DFT results

monoclinic CoNiPd (#12) was studied in LDA+SOC, where its density of states within about 0.2 eV of the Fermi energy equals 1.041 states/eV per atom, its maximum local spin moment equals 1.787 Bohr magnetons and its highest atom-resolved orbital moment m$_L$ in absolute value equals 0.071 Bohr magnetons.
The (11-20) surface of HfNbWC3 (P3m1) (7.9 Å film) was studied in DFT (PBEsol), where its density of states within about 0.2 eV of the Fermi energy equals 0.423 states/eV per atom.
A (110)-oriented surface of cubic NbRuTa$_2$ (#225) (film thickness 9.0 Å) was studied in r2SCAN+SOC, where its density of states within about 0.2 eV of the Fermi energy equals 0.874 states/eV per atom.
Within WC, a (110)-oriented surface of tetragonal NOZr$_4$ (#109) (film thickness 5.4 Å) is found to have a density of states within about 0.2 eV of the Fermi energy of 1.313 states/eV per atom.